Simulation summary

BaTa8O14 (Pbam) (temperature: 300, mass of: Ta, mass: 92.9) was studied in Boltzmann equation in r2SCAN, with Ta's mass set to 92.9, where its coherence fraction κ_C/(κ_P + κ_C) at 300 K from r2SCAN BTE calculations with one element's mass modified equals 4.52 %, its four-phonon scattering fraction for heat-carrying modes at 300 K from the Boltzmann transport equation with r2SCAN and an altered atomic mass for one element equals 2.8 %, its phonon MFP at 50% κ_L accumulation at 300 K from the r2SCAN BTE with the atomic mass of one element modified equals 96.0 nm, its lattice thermal conductivity along the a axis at 300 K from the Boltzmann transport equation in r2SCAN with the atomic mass of one element changed equals 7.58 W m-1 K-1, its phonon thermal conductivity along the b axis at T = 300 K from r²SCAN Boltzmann transport calculations with the mass of one atomic species modified equals 8.87 W m-1 K-1 and its κ_L along c at 300 K (r2SCAN BTE, mass of one atomic species changed) equals 11.18 W m-1 K-1.

Within Boltzmann equation in r2SCAN+rVV10, with Cs's mass set to 23, Cs2Ag2ZrSe4 (C222) (temperature: 300, mass of: Cs, mass: 23.0) is found to have a coherence fraction κ_C/(κ_P + κ_C) at 300 K from r2SCAN BTE calculations with one element's mass modified of 9.34 %, a four-phonon scattering fraction for heat-carrying modes at 300 K from the Boltzmann transport equation with r2SCAN and an altered atomic mass for one element of 11.8 %, a phonon MFP at 50% κ_L accumulation at 300 K from the r2SCAN BTE with the atomic mass of one element modified of 15.7 nm, a lattice thermal conductivity along the a axis at 300 K from the Boltzmann transport equation in r2SCAN with the atomic mass of one element changed of 1.13 W m-1 K-1, a phonon thermal conductivity along the b axis at T = 300 K from r²SCAN Boltzmann transport calculations with the mass of one atomic species modified of 0.58 W m-1 K-1 and a κ_L along c at 300 K (r2SCAN BTE, mass of one atomic species changed) of 1.07 W m-1 K-1.

Within Boltzmann equation in r2SCAN, with Si's mass set to 47.9, Al4O8Si (C2/m, monoclinic) (temperature: 300, mass of: Si, mass: 47.9) is found to have a coherence fraction κ_C/(κ_P + κ_C) at 300 K from r2SCAN BTE calculations with one element's mass modified of 2.00 %, a four-phonon scattering fraction for heat-carrying modes at 300 K from the Boltzmann transport equation with r2SCAN and an altered atomic mass for one element of 3.0 %, a phonon MFP at 50% κ_L accumulation at 300 K from the r2SCAN BTE with the atomic mass of one element modified of 46.4 nm, a lattice thermal conductivity along the a axis at 300 K from the Boltzmann transport equation in r2SCAN with the atomic mass of one element changed of 14.98 W m-1 K-1, a phonon thermal conductivity along the b axis at T = 300 K from r²SCAN Boltzmann transport calculations with the mass of one atomic species modified of 36.51 W m-1 K-1 and a κ_L along c at 300 K (r2SCAN BTE, mass of one atomic species changed) of 20.27 W m-1 K-1.

Within Boltzmann equation in r2SCAN, with S's mass set to 79, GeS2 (germanium disulfide) (Fdd2, orthorhombic) (temperature: 300, mass of: S, mass: 79.0) is found to have a coherence fraction κ_C/(κ_P + κ_C) at 300 K from r2SCAN BTE calculations with one element's mass modified of 19.00 %, a four-phonon scattering fraction for heat-carrying modes at 300 K from the Boltzmann transport equation with r2SCAN and an altered atomic mass for one element of 33.0 %, a phonon MFP at 50% κ_L accumulation at 300 K from the r2SCAN BTE with the atomic mass of one element modified of 6.5 nm, a lattice thermal conductivity along the a axis at 300 K from the Boltzmann transport equation in r2SCAN with the atomic mass of one element changed of 1.00 W m-1 K-1, a phonon thermal conductivity along the b axis at T = 300 K from r²SCAN Boltzmann transport calculations with the mass of one atomic species modified of 0.77 W m-1 K-1 and a κ_L along c at 300 K (r2SCAN BTE, mass of one atomic species changed) of 0.45 W m-1 K-1.

Within Boltzmann equation in r2SCAN, with Ge's mass set to 118.7, GeSc2Te4 (C2/m, monoclinic) (temperature: 300, grain: 50, mass of: Ge, mass: 118.7) is found to have a coherence fraction κ_C/(κ_P + κ_C) at 300 K from r2SCAN BTE calculations with one element's mass modified of 21.69 %, a four-phonon scattering fraction for heat-carrying modes at 300 K from the Boltzmann transport equation with r2SCAN and an altered atomic mass for one element of 23.0 %, a phonon MFP at 50% κ_L accumulation at 300 K from the r2SCAN BTE with the atomic mass of one element modified of 7.4 nm, a lattice thermal conductivity along the a axis at 300 K from the Boltzmann transport equation in r2SCAN with the atomic mass of one element changed of 0.54 W m-1 K-1, a phonon thermal conductivity along the b axis at T = 300 K from r²SCAN Boltzmann transport calculations with the mass of one atomic species modified of 1.10 W m-1 K-1 and a κ_L along c at 300 K (r2SCAN BTE, mass of one atomic species changed) of 0.78 W m-1 K-1.

Within Boltzmann equation in r2SCAN+rVV10, with Al's mass set to 67, Al2Te3 (aluminum telluride) (Cc, monoclinic) (temperature: 300, mass of: Al, mass: 67.0) is found to have a coherence fraction κ_C/(κ_P + κ_C) at 300 K from r2SCAN BTE calculations with one element's mass modified of 1.82 %, a four-phonon scattering fraction for heat-carrying modes at 300 K from the Boltzmann transport equation with r2SCAN and an altered atomic mass for one element of 11.7 %, a phonon MFP at 50% κ_L accumulation at 300 K from the r2SCAN BTE with the atomic mass of one element modified of 71.1 nm, a lattice thermal conductivity along the a axis at 300 K from the Boltzmann transport equation in r2SCAN with the atomic mass of one element changed of 2.82 W m-1 K-1, a phonon thermal conductivity along the b axis at T = 300 K from r²SCAN Boltzmann transport calculations with the mass of one atomic species modified of 2.52 W m-1 K-1 and a κ_L along c at 300 K (r2SCAN BTE, mass of one atomic species changed) of 3.77 W m-1 K-1.

stannite-type Cu2SiTe4Zn (temperature: 300, mass of: Zn, mass: 200.0) was studied in Boltzmann equation in r2SCAN, with Zn's mass set to 200, where its coherence fraction κ_C/(κ_P + κ_C) at 300 K from r2SCAN BTE calculations with one element's mass modified equals 1.43 %, its four-phonon scattering fraction for heat-carrying modes at 300 K from the Boltzmann transport equation with r2SCAN and an altered atomic mass for one element equals 11.5 %, its phonon MFP at 50% κ_L accumulation at 300 K from the r2SCAN BTE with the atomic mass of one element modified equals 146.0 nm, its lattice thermal conductivity along the a axis at 300 K from the Boltzmann transport equation in r2SCAN with the atomic mass of one element changed equals 5.74 W m-1 K-1, its phonon thermal conductivity along the b axis at T = 300 K from r²SCAN Boltzmann transport calculations with the mass of one atomic species modified equals 5.74 W m-1 K-1 and its κ_L along c at 300 K (r2SCAN BTE, mass of one atomic species changed) equals 5.02 W m-1 K-1.

Al2GeMgN4 (Pmn21, orthorhombic) (temperature: 300, mass of: Ge, mass: 28.1) was studied in Boltzmann equation in r2SCAN, with Ge's mass set to 28.1, where its coherence fraction κ_C/(κ_P + κ_C) at 300 K from r2SCAN BTE calculations with one element's mass modified equals 0.31 %, its four-phonon scattering fraction for heat-carrying modes at 300 K from the Boltzmann transport equation with r2SCAN and an altered atomic mass for one element equals 2.0 %, its phonon MFP at 50% κ_L accumulation at 300 K from the r2SCAN BTE with the atomic mass of one element modified equals 285.7 nm, its lattice thermal conductivity along the a axis at 300 K from the Boltzmann transport equation in r2SCAN with the atomic mass of one element changed equals 118.01 W m-1 K-1, its phonon thermal conductivity along the b axis at T = 300 K from r²SCAN Boltzmann transport calculations with the mass of one atomic species modified equals 114.87 W m-1 K-1 and its κ_L along c at 300 K (r2SCAN BTE, mass of one atomic species changed) equals 124.00 W m-1 K-1.

Within Boltzmann equation in r2SCAN, with Lu's mass set to 66, GaLuO6Zn3 (R3m, rhombohedral) (temperature: 300, mass of: Lu, mass: 66.0) is found to have a coherence fraction κ_C/(κ_P + κ_C) at 300 K from r2SCAN BTE calculations with one element's mass modified of 1.47 %, a four-phonon scattering fraction for heat-carrying modes at 300 K from the Boltzmann transport equation with r2SCAN and an altered atomic mass for one element of 7.4 %, a phonon MFP at 50% κ_L accumulation at 300 K from the r2SCAN BTE with the atomic mass of one element modified of 75.3 nm, a lattice thermal conductivity along the a axis at 300 K from the Boltzmann transport equation in r2SCAN with the atomic mass of one element changed of 22.61 W m-1 K-1, a phonon thermal conductivity along the b axis at T = 300 K from r²SCAN Boltzmann transport calculations with the mass of one atomic species modified of 22.61 W m-1 K-1 and a κ_L along c at 300 K (r2SCAN BTE, mass of one atomic species changed) of 9.75 W m-1 K-1.

Within Boltzmann equation in r2SCAN, with Rb's mass set to 204.4, RbAlF4 (rubidium tetrafluoroaluminate) (Pmmn, orthorhombic) (temperature: 300, mass of: Rb, mass: 204.4) is found to have a coherence fraction κ_C/(κ_P + κ_C) at 300 K from r2SCAN BTE calculations with one element's mass modified of 18.41 %, a four-phonon scattering fraction for heat-carrying modes at 300 K from the Boltzmann transport equation with r2SCAN and an altered atomic mass for one element of 15.0 %, a phonon MFP at 50% κ_L accumulation at 300 K from the r2SCAN BTE with the atomic mass of one element modified of 2.4 nm, a lattice thermal conductivity along the a axis at 300 K from the Boltzmann transport equation in r2SCAN with the atomic mass of one element changed of 3.68 W m-1 K-1, a phonon thermal conductivity along the b axis at T = 300 K from r²SCAN Boltzmann transport calculations with the mass of one atomic species modified of 3.78 W m-1 K-1 and a κ_L along c at 300 K (r2SCAN BTE, mass of one atomic species changed) of 0.84 W m-1 K-1.

Cu2BeSnTe4 (I-4) (temperature: 300, mass of: Te, mass: 32.1) was studied in Boltzmann equation in r2SCAN+rVV10, with Te's mass set to 32.1, where its coherence fraction κ_C/(κ_P + κ_C) at 300 K from r2SCAN BTE calculations with one element's mass modified equals 0.94 %, its four-phonon scattering fraction for heat-carrying modes at 300 K from the Boltzmann transport equation with r2SCAN and an altered atomic mass for one element equals 12.1 %, its phonon MFP at 50% κ_L accumulation at 300 K from the r2SCAN BTE with the atomic mass of one element modified equals 293.7 nm, its lattice thermal conductivity along the a axis at 300 K from the Boltzmann transport equation in r2SCAN with the atomic mass of one element changed equals 9.75 W m-1 K-1, its phonon thermal conductivity along the b axis at T = 300 K from r²SCAN Boltzmann transport calculations with the mass of one atomic species modified equals 9.75 W m-1 K-1 and its κ_L along c at 300 K (r2SCAN BTE, mass of one atomic species changed) equals 9.04 W m-1 K-1.

calcium magnesium orthosilicate olivine (temperature: 300, mass of: Ca, mass: 300.0) was studied in Boltzmann equation in r2SCAN, with Ca's mass set to 300, where its coherence fraction κ_C/(κ_P + κ_C) at 300 K from r2SCAN BTE calculations with one element's mass modified equals 5.45 %, its four-phonon scattering fraction for heat-carrying modes at 300 K from the Boltzmann transport equation with r2SCAN and an altered atomic mass for one element equals 5.2 %, its phonon MFP at 50% κ_L accumulation at 300 K from the r2SCAN BTE with the atomic mass of one element modified equals 52.6 nm, its lattice thermal conductivity along the a axis at 300 K from the Boltzmann transport equation in r2SCAN with the atomic mass of one element changed equals 3.18 W m-1 K-1, its phonon thermal conductivity along the b axis at T = 300 K from r²SCAN Boltzmann transport calculations with the mass of one atomic species modified equals 5.01 W m-1 K-1 and its κ_L along c at 300 K (r2SCAN BTE, mass of one atomic species changed) equals 5.28 W m-1 K-1.

AgInMgTe3 (Cm, monoclinic) (temperature: 300, mass of: Ag, mass: 63.5) was studied in Boltzmann equation in r2SCAN+rVV10, with Ag's mass set to 63.5, where its coherence fraction κ_C/(κ_P + κ_C) at 300 K from r2SCAN BTE calculations with one element's mass modified equals 2.58 %, its four-phonon scattering fraction for heat-carrying modes at 300 K from the Boltzmann transport equation with r2SCAN and an altered atomic mass for one element equals 32.3 %, its phonon MFP at 50% κ_L accumulation at 300 K from the r2SCAN BTE with the atomic mass of one element modified equals 45.8 nm, its lattice thermal conductivity along the a axis at 300 K from the Boltzmann transport equation in r2SCAN with the atomic mass of one element changed equals 2.06 W m-1 K-1, its phonon thermal conductivity along the b axis at T = 300 K from r²SCAN Boltzmann transport calculations with the mass of one atomic species modified equals 2.51 W m-1 K-1 and its κ_L along c at 300 K (r2SCAN BTE, mass of one atomic species changed) equals 1.91 W m-1 K-1.

Na2ZnSiO4 (sodium zinc orthosilicate) (Pc, monoclinic) (temperature: 300, mass of: Si, mass: 72.6) was studied in Boltzmann equation in r2SCAN, with Si's mass set to 72.6, where its coherence fraction κ_C/(κ_P + κ_C) at 300 K from r2SCAN BTE calculations with one element's mass modified equals 6.91 %, its four-phonon scattering fraction for heat-carrying modes at 300 K from the Boltzmann transport equation with r2SCAN and an altered atomic mass for one element equals 11.2 %, its phonon MFP at 50% κ_L accumulation at 300 K from the r2SCAN BTE with the atomic mass of one element modified equals 54.2 nm, its lattice thermal conductivity along the a axis at 300 K from the Boltzmann transport equation in r2SCAN with the atomic mass of one element changed equals 5.24 W m-1 K-1, its phonon thermal conductivity along the b axis at T = 300 K from r²SCAN Boltzmann transport calculations with the mass of one atomic species modified equals 4.30 W m-1 K-1 and its κ_L along c at 300 K (r2SCAN BTE, mass of one atomic species changed) equals 5.82 W m-1 K-1.

GeNa2O4Zn (Pc, monoclinic) (temperature: 300, grain: 20, mass of: Ge, mass: 28.1) was studied in Boltzmann equation in r2SCAN, with Ge's mass set to 28.1, where its coherence fraction κ_C/(κ_P + κ_C) at 300 K from r2SCAN BTE calculations with one element's mass modified equals 5.70 %, its four-phonon scattering fraction for heat-carrying modes at 300 K from the Boltzmann transport equation with r2SCAN and an altered atomic mass for one element equals 10.4 %, its phonon MFP at 50% κ_L accumulation at 300 K from the r2SCAN BTE with the atomic mass of one element modified equals 60.3 nm, its lattice thermal conductivity along the a axis at 300 K from the Boltzmann transport equation in r2SCAN with the atomic mass of one element changed equals 6.40 W m-1 K-1, its phonon thermal conductivity along the b axis at T = 300 K from r²SCAN Boltzmann transport calculations with the mass of one atomic species modified equals 5.07 W m-1 K-1 and its κ_L along c at 300 K (r2SCAN BTE, mass of one atomic species changed) equals 7.13 W m-1 K-1.

Li4Sr2MgSi2N6 (C2/m) (temperature: 300, mass of: Li, mass: 1.0) was studied in Boltzmann equation in r2SCAN, with Li's mass set to 1, where its coherence fraction κ_C/(κ_P + κ_C) at 300 K from r2SCAN BTE calculations with one element's mass modified equals 7.00 %, its four-phonon scattering fraction for heat-carrying modes at 300 K from the Boltzmann transport equation with r2SCAN and an altered atomic mass for one element equals 9.0 %, its phonon MFP at 50% κ_L accumulation at 300 K from the r2SCAN BTE with the atomic mass of one element modified equals 30.8 nm, its lattice thermal conductivity along the a axis at 300 K from the Boltzmann transport equation in r2SCAN with the atomic mass of one element changed equals 5.56 W m-1 K-1, its phonon thermal conductivity along the b axis at T = 300 K from r²SCAN Boltzmann transport calculations with the mass of one atomic species modified equals 4.28 W m-1 K-1 and its κ_L along c at 300 K (r2SCAN BTE, mass of one atomic species changed) equals 5.46 W m-1 K-1.